crystal; system; theory; remark; shortest edge of the pseudocubic cell [Å]; middle edge of the pseudocubic cell [Å]; longest edge of the pseudocubic cell [Å]
antipolar orthorhombic (Pbca) Hf0.5Zr0.5O2 with C on 3.12% of the anion sites and compensating vacancies on 3.12% of the O sites; stress-free, one quasi-random Hf16Zr16C2O60 cell; DFT-LDA; not checked against measurements; 5.000; 5.041; 5.169
polar orthorhombic Hf0.5Zr0.5O2 (S.G. 29, Pca21), 1.56% O site vacancies, uncompensated; epitaxial constraint: polar phase (111), biaxial strain +2%, orientation of lowest energy for this phase, 1 SQS, Hf16Zr16O63; r2SCAN meta-GGA; not checked against measurements; 5.094; 5.104; 5.314
antipolar orthorhombic (Pbca) HfO2 with Sr on 3.12% of the cation sites and Ta on 6.25% of the cation sites; stress-free, one quasi-random Hf29Ta2SrO64 cell; r2SCAN+rVV10; not checked against measurements; 5.000; 5.059; 5.226
gallium and vanadium co-doped tetragonal-phase ZrO2 (P42/nmc), at 9.38% and 9.38% of cation sites, respectively; fully relaxed, single Zr26Ga3V3O64 SQS; HSE06 hybrid DFT; "not checked against measurements; the tetragonal cell is distorted, and is tetragonal only on average"; 5.038; 5.063; 5.297
antipolar orthorhombic (Pbca) ZrO2 with Mg on 6.25% of the cation sites and compensating vacancies on 3.12% of the O sites; clamped to the polar phase's (001) plane at -2% biaxial strain, in its own lowest orientation, one quasi-random Zr30Mg2O62 cell; r2SCAN meta-GGA; not checked against measurements; 4.976; 5.152; 5.251
t-phase Hf0.75Zr0.25O2 (space group P42/nmc) with 3.12 cation% Si; fully relaxed, single Hf23Zr8SiO64 SQS; HSE06 hybrid DFT; "not checked against measurements; the tetragonal cell is distorted, and is tetragonal only on average"; 5.060; 5.080; 5.214
antipolar orthorhombic (Pbca) HfO2 doped with 12.5 cat.% Ce; epitaxial constraint: polar phase (001), biaxial strain -2%, orientation of lowest energy for this phase, 1 SQS, Hf28Ce4O64; DFT-LDA; not checked against measurements; 4.932; 5.114; 5.227
antipolar orthorhombic (Pbca) Hf0.5Zr0.5O2 with Ba on 3.12% of the cation sites and compensating vacancies on 1.56% of the O sites; clamped to the polar phase's (001) plane at +1% biaxial strain, in its own lowest orientation, one quasi-random Zr16Hf15BaO63 cell; DFT (PBEsol); not checked against measurements; 4.987; 5.088; 5.315